Formula	System	Theory	Remark	Result
clean monoclinic HfO2(001) slab	C atom (bonded to 3 H and Al; C-Al 1.95 Å) of intact adsorbed AlMe3, coverage 0.95 per nm²	HSE06 ΔSCF on r2SCAN+rVV10 geometries	its lab check passed, but had no case like this; the surface is metastable, as it has a lower form; at best metastable, as a reacted form is lower	E_B(C 1s) (adsorbate-free surface E_vac = 0, calibrated to one experimental line) 288.50 eV
α-cristobalite SiO2(101) with 4.9 single silanols per nm²	C atom (in C6H18N3O3Zr; bonded to 3 H and N; one of 5 alike) of the adsorbed product of the step O-Zr(NMe2)3* + O3 → O-Zr(NMe2)2(NMeCH2-OOOH)* (earlier: Zr(NMe2)4 binds at O-H and loses NMe2 as HNMe2), coverage 0.61 per nm²	HSE06 ΔSCF on r2SCAN+rVV10 geometries	its lab check passed, but had no case like this; the product may have lower forms	E_B(C 1s) (adsorbate-free surface E_vac = 0, calibrated to one experimental line) 290.89 eV
β-Si3N4(0001) slab with 6.0 F and 6.0 NH per nm² on its surface	C atom (bonded to 3 H and C; one of 2 alike) of intact adsorbed AlMe2(OiPr), coverage 0.67 per nm²	HSE06 ΔSCF on r2SCAN+rVV10 geometries	its lab check passed, but had no case like this; at best metastable, as a reacted form is lower	E_B(C 1s) (adsorbate-free surface E_vac = 0, calibrated to one experimental line) 289.52 eV
hydroxylated α-Al2O3(0001) slab carrying 15.3 bridging OH groups per square nanometer of surface	C atom (in a molecule with no bond to the surface; bonded to H, 2 C and Ru; C-C 1.41 to 1.42 Å, C-Ru 2.21 Å; one of 6 alike) of intact adsorbed (benzene)(1,3-cyclohexadiene)ruthenium, coverage 0.73 per nm²	HSE06 ΔSCF on r2SCAN+rVV10 geometries	its lab check passed, but had no case like this	E_B(C 1s) (adsorbate-free surface E_vac = 0, calibrated to one experimental line) 289.53 eV
(0001) face of wurtzite-structure ZnO after hydroxylation, carrying 5.6 OH bridges per nm²	C atom (in C9H21O3Ti; bonded to 3 H and C; one of 6 alike) of the adsorbed product of the step O-H* + Ti(OiPr)4 → O-Ti(OiPr)3* + iPrOH, coverage 0.92 per nm²	r2SCAN ΔSCF on r2SCAN+rVV10 geometries	its lab check passed, but had no case like this; the slab has an unscreened polarization field; the slab's own field lowers the top's lines by roughly 0.2 eV against the substrate's; the product may have lower forms	E_B(C 1s) (adsorbate-free surface E_vac = 0, calibrated to one experimental line) 287.80 eV
bare GaN(10-10)	C atom (bonded to O, and to N and Ga of the surface) of intact adsorbed CO, coverage 1.01 per nm²	HSE06 ΔSCF on r2SCAN+rVV10 geometries	its lab check passed, but had no case like this	E_B(C 1s) (adsorbate-free surface E_vac = 0, calibrated to one experimental line) 291.57 eV
Cu2O(111) (clean surface)	C atom (in C11H19O2; bonded to O and 2 C; one of 2 alike) of reacted 2,2,6,6-tetramethyl-3,5-heptanedione (enol) (split into C11H19O2 (on Cu) and H (on O)), coverage 0.81 per nm²	r2SCAN ΔSCF on r2SCAN+rVV10 geometries	its lab check passed, but had no case like this; another termination may be more stable; the surface is metastable, as it has a lower form; includes a rearrangement of the slab; other products may be lower; less sure, as electrons probably drifted into a level that the hole pulls down	E_B(C 1s) (adsorbate-free surface E_vac = 0, calibrated to one experimental line) 291.61 eV
clean monoclinic ZrO2(-111) slab	C atom (bonded to 2 F and C, and to O of the surface) of intact adsorbed hexafluorobutadiene, coverage 0.75 per nm²	PBEsol ΔSCF on r2SCAN+rVV10 geometries	its lab check passed, but had no case like this; at best metastable, as a reacted form is lower	E_B(C 1s) (adsorbate-free surface E_vac = 0, calibrated to one experimental line) 295.68 eV
H_fcc/Ru(0001) at θ_H = 1	C atom (bonded to 3 H and N; one of 6 alike) of intact adsorbed Al(NMe2)3, coverage 0.99 per nm²	PBEsol ΔSCF on r2SCAN+rVV10 geometries	its lab check passed, but had no case like this; a bond of the surface opens	BE(C 1s) relative to the Fermi edge with single-line experimental calibration 284.95 eV
clean (110) surface of tantalum	C atom (in C2H5Al; bonded to 3 H and Al) of reacted AlMe2Cl (split into C2H5Al (on Ta), H (on Ta) and Cl (on Ta)), coverage 0.81 per nm²	PBEsol ΔSCF on r2SCAN+rVV10 geometries	its lab check passed, but had no case like this; other products may be lower; a charge-transfer final state, so the main line may lie higher	BE(C 1s) relative to the Fermi edge with single-line experimental calibration 283.65 eV
clean (110) surface of molybdenum	C atom (bonded to 2 H, N and C) of intact adsorbed HNEtMe, coverage 0.89 per nm²	RPBE ΔSCF on r2SCAN+rVV10 geometries	its lab check passed, but had no case like this	BE(C 1s) relative to the Fermi edge with single-line experimental calibration 286.01 eV
clean (100) surface of germanium with p(2×2) ordering of buckled dimers	C atom (in C4H10AlO; bonded to 3 H and Al) of the adsorbed product of the step AlMe2(OiPr) → AlMe(OiPr)* + Me*, coverage 0.78 per nm²	HSE06 ΔSCF on r2SCAN+rVV10 geometries	its lab check passed, but had no case like this; the product may have lower forms	E_B(C 1s) (adsorbate-free surface E_vac = 0, calibrated to one experimental line) 288.60 eV